{"compound": "Mg-Pd-Sn compound Mg₂Pd₃Sn₃", "space_group": "P6₃/mcm", "system": "(112̄0) surface plane, 7.9 Å film", "method": "HSE06", "calculated energy gap [eV]": 0.00}
{"compound": "Au-Zn-Al compound Au₂Zn₂Al", "space_group": "Cmc2₁", "method": "PBEsol", "calculated energy gap [eV]": 0.00}
{"compound": "Pt-Ag-Zn compound Pt₂AgZn₂", "system": "(100)-oriented slab, about 7 Å thick (on the ordered crystal's own axes)", "method": "PBEsol", "calculated energy gap [eV]": 0.00}
{"compound": "Zn₂AlNO₂", "space_group": "Cmc2₁", "method": "HSE06", "calculated energy gap [eV]": 3.28}
{"compound": "Pb₂SnSTe₂", "space_group": "P3̄m1", "system": "(112̄0) surface plane, 4.4 Å film", "method": "vdW-DF2", "calculated energy gap [eV]": 1.09}
{"compound": "Au-Zn-Cu compound Au₃Zn₅Cu₃", "space_group": "Cm", "method": "HSE06", "calculated energy gap [eV]": 0.00}
{"compound": "SnPtS₄ (tin platinum sulfide)", "space_group": "P2/m", "method": "DD-RSH-CAM", "calculated energy gap [eV]": 1.75}
{"compound": "HfSeH₂", "space_group": "R3̄m", "system": "nanosheet, 3 layers", "method": "LDA", "calculated energy gap [eV]": 0.46}
{"compound": "Cu₂₁SiGe₂", "space_group": "Immm", "method": "WC", "calculated energy gap [eV]": 0.00}
{"compound": "Sr-Ni-In compound SrNiIn₄", "space_group": "Cmcm", "system": "(110) surface plane, 8.6 Å film", "method": "HSE06", "calculated energy gap [eV]": 0.00}
{"compound": "NaLiB₁₂C₂", "space_group": "Pm", "method": "HSE06", "calculated energy gap [eV]": 2.35}
{"compound": "Nb-W compound NbW₂", "space_group": "Cmmm", "system": "(100) surface plane, 8.0 Å film", "method": "HSE06", "calculated energy gap [eV]": 0.00}
{"compound": "Co-Ni-Cu compound CoNi₅Cu₄", "space_group": "P4/mmm", "system": "(110) surface plane, 3.5 Å film", "method": "r2SCAN", "calculated energy gap [eV]": 0.00}
{"compound": "NbGeTe₄", "space_group": "Cmc2₁", "system": "nanosheet, 2 layers", "method": "HSE12s", "calculated energy gap [eV]": 0.00}
{"compound": "BaYCo4P4", "space_group": "P4/mmm", "system": "(101) surface, 14.1 Å film", "method": "HSE06", "calculated energy gap [eV]": 0.00}
{"compound": "Be₄CdTe₅ (beryllium cadmium telluride)", "space_group": "I4̄m2", "system": "(100) surface plane, 6.1 Å film", "method": "HSE06", "calculated energy gap [eV]": 1.28}
{"compound": "Mn-Fe-Al compound MnFe₂Al₃", "system": "(101)-oriented slab, about 8 Å thick ({310} on the underlying cubic axes), with Cd for the outermost Al", "method": "HSE06", "calculated energy gap [eV]": 0.00}
{"compound": "Ti2CSb", "space_group": "P63/mmc", "system": "(11-20) surface, 8.0 Å film", "method": "LDA", "calculated energy gap [eV]": 0.00}
{"compound": "Na₂CdBr₄ (sodium cadmium bromide)", "space_group": "Cmmm", "method": "LDA", "calculated energy gap [eV]": 3.02}
{"compound": "YAlSi", "system": "(110) film, about 7 Å thick (on the ordered crystal's own axes)", "method": "PBEsol", "calculated energy gap [eV]": 0.00}
{"compound": "Y-Ru-Ga compound Y₄Ru₄Ga", "space_group": "C2/m", "method": "HSEsol", "calculated energy gap [eV]": 0.00}
{"compound": "Ti-Cr-Ir compound Ti₂CrIr", "space_group": "Fm3̄m", "system": "(110) surface plane, 4.3 Å film", "method": "PBEsol+DMFT", "calculated energy gap [eV]": 0.00}
{"compound": "Sc2GeTe4", "space_group": "P-1", "system": "(001) surface, 19.2 Å film", "method": "HSE03+SOC", "calculated energy gap [eV]": 0.55}
{"compound": "Ba-Pt-Zn compound BaPt₂Zn₄", "space_group": "P4₂/mnm", "method": "LDA", "calculated energy gap [eV]": 0.00}
{"compound": "Hf₂ZrTiTe₈ (hafnium zirconium titanium telluride)", "space_group": "C2/m", "system": "nanosheet, 1 layer", "method": "HSE03", "calculated energy gap [eV]": 0.00}
{"compound": "Ru₂AlSi (ruthenium aluminum silicide)", "space_group": "P4/mmm", "method": "r2SCAN", "calculated energy gap [eV]": 0.00}
{"compound": "Cu7GaAl4", "space_group": "P-1", "system": "(001) surface, 19.0 Å film", "method": "HSE06", "calculated energy gap [eV]": 0.00}
{"compound": "Ba-Pd-Cu compound Ba₃Pd₃Cu", "system": "(001)-oriented slab, about 15 Å thick (on the ordered crystal's own axes), with Rh for the outermost Pd", "method": "r2SCAN", "calculated energy gap [eV]": 0.00}
{"compound": "InGeI3", "space_group": "Cmcm", "system": "(110) surface, 12.4 Å film", "method": "HSE06", "remark": "doubtful: the cells may differ in a second way, such as a distortion that only some of them made, so their differences needn't come from the stated change", "calculated energy gap [eV]": 2.42}
{"compound": "Rb2BaCd2SeS3", "space_group": "Cm", "method": "r2SCAN", "calculated energy gap [eV]": 1.90}
{"compound": "Hf2ZrCo", "space_group": "Cmc21", "method": "LDA", "calculated energy gap [eV]": 0.00}
{"compound": "ZrSnTe10", "space_group": "Amm2", "method": "sX-LDA", "calculated energy gap [eV]": 0.00}